Simulation summary

| Crystal | Case | Theory | Remark | Result |
|---|---|---|---|---|
| OH adsorbed on α-cristobalite SiO₂(101) with 4.9 NH₂ per nm² | adsorbed as the whole molecule, 0.61 per square nanometre | r2SCAN+rVV10 | the surface is metastable, as it has a lower form; at best metastable, as a reacted form is lower in r2SCAN+rVV10 | net Bader charge of the adsorbate -0.82 e; vacuum level shift ΔE_vac due to adsorption 0.01 eV; absolute Hirshfeld spin moment of the adsorbate 0.03 Bohr magnetons |
| InP | O_P–O_P center, charge +1, spin 1/2, about Cs symmetry, nucleus: O with 4 In at 2.27 to 2.43 Å, part of the defect, 2.43 Å from the atom with the most spin | DD-PBE0 on HSE06 geometries | this charge is never the stable one | isotropic hyperfine parameter a for ¹⁷O -104 MHz; electron–nuclear dipolar coupling constant T for ¹⁷O (A∥ = A_iso + 2T) -8.78 MHz; ¹⁷O quadrupole coupling constant 1.50 MHz; atomic spin population (Voronoi partitioning) 0.084 electrons |